DFT results

linear response in r²SCAN gives hcp Re (P63/mmc) an electron-phonon coupling λ of 0.83. In experiments on Re (P63/mmc), the electron–phonon coupling constant is 0.46 (by McMillan's formula).

linear response in PBEsol gives rock-salt ZrN (Fm-3m) an electron-phonon coupling λ of 0.68. When it is measured, the electron–phonon coupling constant is 0.67.

linear response in r²SCAN gives SrAlSn (P63/mmc) an electron-phonon coupling λ of 0.21.

linear response in r²SCAN predicts that Zr4Nb4Ni (Cmcm) (spin-orbit: if heavy) has an electron-phonon coupling λ of 1.03.